First-principles data

According to SCAN, AlGa2In3P6 [Cm] has an average electron effective mass of 0.13 m₀.

At the PBE level, SnK2Br6 [P4/mnc] shows an average electron effective mass of 0.51 m₀.

At the PBE level, ordered Mg0.8Zn0.2O [Immm] (on the lattice of Mg4CdO5) shows an average electron effective mass of 0.28 m₀.

According to PBE, matlockite-type SrFBr [P4/nmm] has an average electron effective mass of 0.33 m₀.